hydroxyl-terminated α-Al$_{2}$O$_{3}$(0001) (15.3 μ-OH/nm²), band of the O-H stretch of hydrogen-bonded OH bonded to two Al (2 modes per cell) at the reacting site before the step O-H* + Ru(EtCp)2 → O-Ru(EtCp)* + EtCpH, cell covering 1.4 square nanometres
functional: r2SCAN+rVV10
remark: such values missed their lab check in r2SCAN+rVV10
intensity-weighted band center in the harmonic approximation: 3583 cm-1
harmonic frequency with H replaced by D: 2608 cm-1

zincite (zinc oxide), copper–silicon complex ($\mathrm{Cu_{Zn}}$–$\mathrm{Si_{Zn}}$), charge +2, C1 symmetry, local vibrational mode: the 2nd highest of 4
functional: RPBE at r2SCAN's lattice
remark: its lab check passed, but had no case like this
harmonic frequency: 813 cm-1

zincblende gallium arsenide (F$\bar{4}$3m, no. 216), beryllium–vacancy complex ($\mathrm{Be_{Ga}}$–$\mathrm{V_{Ga}}$), charge -1, Cs symmetry, local vibrational mode: the 3rd highest of 3
functional: DFT (r2SCAN)
remark: the ground state's spin is unsure; a nearby empty level may soften the modes too much
harmonic frequency: 429 cm-1
harmonic vibrational frequency (64-site supercell, single k-point): 428 cm-1

α-quartz silica (P3$_{2}$21, no. 154), aluminum–copper complex ($\mathrm{Al_{Si}}$–$\mathrm{Cu_{i}}$), charge +1, C1 symmetry, local vibrational mode: the 2nd highest of 2, mostly of atoms other than the defect's Al, in a phonon gap
functional: DFT (r2SCAN)
remark: its lab check passed, but had no case like this; may lie within the host's longitudinal optical band
harmonic frequency: 904 cm-1